{"compound": "oxygen on a monolayer of Al on V on Rh(111) at -2.5% strain", "method": "PET-MAD (a learned potential)", "adsorption energy ΔE_O at θ = 1/4 ML [eV]": -5.01, "energy of adsorption of additional oxygen from 1/4 up to 1/2 monolayer coverage [eV]": -4.93, "differential O chemisorption energy (1/2 → 1 ML) [eV]": -5.25, "ω_⊥ of adsorbed O at θ = 1/4 ML [cm-1]": 455}
{"compound": "a Σ11(113) grain boundary in Ir with O in hole 1", "method": "LDA (SIESTA, unrelaxed, minimal basis)", "specific resistance AR [fΩ m²]": 0.2424}
{"compound": "Si hopping along Si¹⁺-O-Si⁴⁺ at a Si(110)/SiO2 interface, model A (across 28: Si-O-Si 150°) at -0.1% strain", "method": "PET-MAD (a learned potential)", "defect formation energy E_form, taking the atom in crystalline silicon as the reference [eV]": 2.19, "energy difference for the hop (final minus initial) [eV]": 0.518}
{"compound": "sample 9 of the contact of amorphous Ti0.50(Si,Ge)0.50 on Si0.5Ge0.5 with Ge replaced by As at plane 5, site 3 (3 Ge and 1 Si neighbours)", "method": "r2SCAN (VASP, relaxed)", "ΔE_seg (bulk reference) [eV]": -0.229, "change in electron Schottky barrier height [eV]": -0.758, "volume expansion caused by the dopant [Å³]": 4.88}
{"compound": "the insertion of SnH(OH) into H3Sn-NH2", "method": "CCSD(T) (PySCF, jul-cc-pV(D+d)Z)", "E(TS) − E(separated reactants) for insertion [kJ mol⁻¹]": 8.91, "ΔE_rxn [kJ mol⁻¹]": -76.46}
{"compound": "phosphorus diffusion via the O–Si⁴⁺–O path around site 25 (∠Si–O–Si = 140° and 166°) in Si(110)/SiO2 interface model C", "method": "PET-MAD (a learned potential)", "defect formation energy E_form, taking the atom in crystalline silicon as the reference [eV]": 4.30, "energy difference for the hop (final minus initial) [eV]": -1.83}
{"compound": "O* on strained Be(0001) (ε = +10%)", "method": "PET-MAD (a learned potential)", "adsorption energy ΔE_O at θ = 1/4 ML [eV]": -5.61, "energy of adsorption of additional oxygen from 1/4 up to 1/2 monolayer coverage [eV]": -6.17, "differential O chemisorption energy (1/2 → 1 ML) [eV]": -6.47, "ω_⊥ of adsorbed O at θ = 1/4 ML [cm-1]": 339}
{"compound": "P_Si at the a-Ti0.50(Si,Ge)0.50/Si0.5Ge0.5 contact (sample 16, plane 1, site 1, nearest neighbours: 2 Ti, 3 Si)", "method": "r2SCAN (VASP, relaxed)", "ΔE_seg (bulk reference) [eV]": -1.03, "change in electron Schottky barrier height [eV]": -0.170, "volume expansion caused by the dopant [Å³]": -1.13}